Calculated properties

| crystal | symmetry | system | method | remark | ΔH_f [eV per atom] | experimental value |
|---|---|---|---|---|---|---|
| Ta2SiGe | Pmmm | - | DFT-LDA | doubtful: it includes the strain energy of another functional's geometry | -0.2 | - |
| NiAs-type vanadium monosulfide | P6_3/mmc | - | r2SCAN+rVV10 | - | -1.1 | formation enthalpy -188 kJ/mol, or -0.974 eV/atom (B8, 298 K) |
| C5H12Te4 | I-4 | - | HSE06 hybrid DFT | doubtful: it includes the strain energy of another functional's geometry | 0.1 | - |
| Sr2AsCl | R-3m | - | BEEF-vdW | - | -1.8 | - |
| Rb2TiClBr5 | I4mm | - | HSE06 hybrid DFT | - | -1.7 | - |
| C6Al2Cl10N2Se4 | P-1 | - | r2SCAN+rVV10 | - | -0.6 | - |
| Nb2S5 | Pnma | - | r2SCAN meta-GGA | doubtful: it includes the strain energy of another functional's geometry | -0.9 | - |
| Sr-Mg-In compound Sr2MgIn3 | Cm | - | r2SCAN meta-GGA | - | -0.5 | - |
| ytterbium ruthenium oxide (YbRuO3) | Pnma | - | DFT (PBEsol) | doubtful | -2.0 | - |
| NiSbO2 | C222_1 | FM ordering | r2SCAN meta-GGA | - | -1.0 | - |
| niobium tantalum iridium oxide (Nb2TaIrO8) | Imm2 | - | DFT (PBEsol) | - | -2.3 | - |
| GaAlSe3 | Cmc21 | - | r2SCAN+D4 | doubtful: it includes the strain energy of another functional's geometry | -0.8 | - |
| magnesium zinc cadmium telluride (Mg4Zn3CdTe8) | C2 | - | r2SCAN meta-GGA | - | -0.8 | - |
| rock-salt neptunium bismuthide | - | - | optB88-vdW | - | 0.1 | - |
| YInCO | R-3m | - | SevenNet-0 (machine-learned potential) | - | -1.1 | - |
| InAl3N2Sb2 | Cmm2 | - | DFT-LDA | doubtful: it includes the strain energy of another functional's geometry | -0.4 | - |
| scandium bismuth telluride (Sc5Bi4Te) | Immm | - | GAM | - | -0.2 | - |
| Mg3CdHgSeTe4 | Cm | - | MACE-MPA-0 (machine-learned potential) | - | -0.7 | - |
| gadolinium hafnium oxide (Gd3HfO) | P-4m2 | - | r2SCAN meta-GGA | - | -1.1 | - |
| Ti-W-Ga compound TiW2Ga3 | Cmmm | - | MS-PBEl | - | -0.1 | - |
| lithium aluminum hydride (Li2AlH5) | P4/mmm | - | mBEEF | - | -0.1 | - |
| GaB4NP4 | R3m | - | MACE-MPA-0 (machine-learned potential) | - | -0.1 | - |
| ordered Ge0.75Si0.25C | P-6m2 | - | RPA@r2SCAN | - | 0.6 | - |
| Mn2GeCl6 | C2/m | - | rVV10 | - | -1.2 | - |
| Ti4HfSiN2 | P-6m2 | - | r2SCAN meta-GGA | - | -1.2 | - |
| magnesium gold germanide (Mg4Au3Ge) | R-3m | - | r2SCAN meta-GGA | - | -0.5 | - |
| uranium osmium boride (UOsB4) | Cmmm | - | r2SCAN meta-GGA | doubtful: the cells may be in different spin or electronic states, so their differences needn't come from the stated change | -0.5 | - |
| SrLa3Mg4 | I4/mmm | - | PET-OMat-S (machine-learned potential) | - | -0.1 | - |
| Sr-Au-Sn compound SrAuSn2 | Cmcm | - | DFT-LDA | doubtful: it includes the strain energy of another functional's geometry | -0.6 | - |
| lanthanum aluminum oxide (La2AlO2) | I4/mmm | - | r2SCAN meta-GGA | - | -2.4 | - |
| Ce-Ir-Al-Ga compound CeIrAl4Ga2 | P4/mmm | - | HSE06 hybrid DFT | doubtful: it includes the strain energy of another functional's geometry | -0.7 | - |
| CeRuAsO | P4/nmm | - | MS1 | - | -2.0 | - |